DFT results

At the optB88-vdW//rev-vdW-DF2 level, SiH3OH adsorbed on Ru/Si-terminated CsCl-type RuSi(110) (remark: the same calculation in rev-vdW-DF2 missed its lab check) shows an adsorption energy (negative if bound) of -1.56 eV and a formation energy (against H2O(g), SiH4(g) and H2(g)) of -2.25 eV. At the r²SCAN + Landauer transport level, the (201) twin boundary in C54 TiSi2 (lattice parameters ordered a < b < c) (remark: this method missed its lab check on pure metals' clean boundaries) shows a specific resistance of 2.29 fΩ m², a mean electron reflection probability of 60.2 % and a Landauer conductance per area of 0.2632 ×10¹⁵ S/m². According to r²SCAN on r²SCAN+rVV10 geometries, a free-standing (100) film of 6 cation layers cut from polar orthorhombic (Pca21) Hf0.5Zr0.5O2 (polar axis c, Hf and Zr in alternate planes, 1×2 cell, bare, doped with 2 La for Hf and 1 O vacancy per 51 Å² cell, dopants in the outermost cation layer at the face with the lower vacuum level before doping) (remark: not checked against measurements; the doped film is only metastable) has a solution energy (taking up hexagonal La2O3 and giving off monoclinic HfO2) of -0.439 eV per La and a change on doping in the vacuum-level step (face with the higher vacuum level before doping minus face with the lower vacuum level before doping) of 1.92 eV. At the rev-vdW-DF2 level, loss of one H atom from adsorbed CH3CCH to the surface, forming CH3CC* and H*, on Si-terminated Mo5Si3(110) (remark: this method missed its lab check) shows an activation barrier from the adsorbed reactant of 1.50 eV and an energy of the transition state relative to the gas-phase reactant of -1.16 eV. At the PBEsol level, wurtzite-structure AlN containing 2.08 at.% lithium and 4.17 at.% silicon relative to total cations (zero external stress, random alloy modelled by one Al45Si2LiN48 SQS) shows a static permittivity perpendicular to c (at fixed strain) of 8.36 and a static permittivity along c (at fixed strain) of 9.97. At the ωB97M-V//ωB97X-D3(BJ) level, the reaction SiF3Br(g) + e⁻ → SiF3(g) + Br⁻(g) (remark: not checked against measurements) shows a thermochemical threshold energy at 0 K of 1.02 eV. At the optB88-vdW//rev-vdW-DF2 level, the dissociation of adsorbed RuO4 into adsorbed RuO3 and O on CO-precovered Ru(0001) (7.9 CO per nm²) (A = 1.02 nm²) (remark: this method puts whole depositions too far uphill; a bond is so stretched that an adsorbate may be little more than its pieces; an adsorbed state may be short-lived; it may split as it lands; a ligand has nearly left the adsorbed molecule) shows a reaction energy (each species adsorbed separately) of -1.01 eV. At the LAK on r²SCAN geometries level, a Zn atom (neighbours O at 1.88, 1.99 and 2.05 Å; H at 1.66 Å; nearest metal In at 3.01 Å; 1.66 Å from the defect) at an O vacancy holding one H (charge +1; as H on metal; the missing O was bonded to 3 In and 1 Zn; nearest metals Zn at 1.8 Å, In at 2.1 Å, In at 2.4 Å, In at 2.5 Å and Ga at 3.6 Å) in amorphous InGaZnO4 (remark: such values missed their lab check; a learned potential made the glass) shows a quadrupole coupling C_Q of ⁶⁷Zn of -20.9 MHz and a field-gradient asymmetry η of 0.77.